r²SCAN ΔSCF on r²SCAN+rVV10 geometries run on silicon (100) surface (2×1) whose dimers each carry one hydrogen atom and one NH2 group, with all the groups on the same side of the row, C atom (in C2H6In; bonded to 3 H and In; one of 2 alike) of the adsorbed product of the step N-H* + InMe3 → N-InMe2* + CH4, adsorbed at a surface density of 0.85 × 10¹⁴ per cm² (remark: its lab check passed, but had no case like this; the product may have lower forms) finished: E_B(C 1s) (adsorbate-free surface E_vac = 0, calibrated to one experimental line) = 287.94 eV
RPBE on r²SCAN geometries run on cubic trinickel silicide [Pm-3m], Cr_i migration finished: μ(Cr) at the transition state = 1.18 Bohr magnetons